First-principles data

Formula	Space group	System	Theory	Remark	Surface formation energy [J/m²]	lab value
LiCu$_2$Sn(10-10) surface	P6$_3$/mmc	slab thickness = 10.9 Å	DFT-LDA	-	1.73	-
L10 FePt	P4/mmm	(101) surface, 17.5 Å film	GGA-PBE	doubtful: it includes the strain energy of another functional's geometry	1.93	-
TiCrC$_2$(11-20) surface	R-3m	slab thickness = 4.4 Å	r²SCAN+rVV10	doubtful: it includes the strain energy of another functional's geometry	3.41	-
marcasite-type RuAs$_2$(100) surface	Pnnm	slab thickness = 8.1 Å	GGA-PBEsol	-	2.27	-
In$_3$GaTe$_2$Se$_2$(100) surface	C2	slab thickness = 4.1 Å	DFT-LDA	doubtful: it includes the strain energy of another functional's geometry	0.31	-
Ni(110) surface	Fm-3m	slab thickness = 18.4 Å	PET-OMat-S (machine-learned potential)	-	2.45	Ni (Fm-3m): mean surface energy 2.28 J/m²
In$_2$O$_3$(110) surface	C2/m	slab thickness = 9.5 Å	GGA-PBEsol	-	1.28	-
PbHfS$_3$(010) surface	Pnma	slab thickness = 5.7 Å	GGA-PBE	-	0.49	-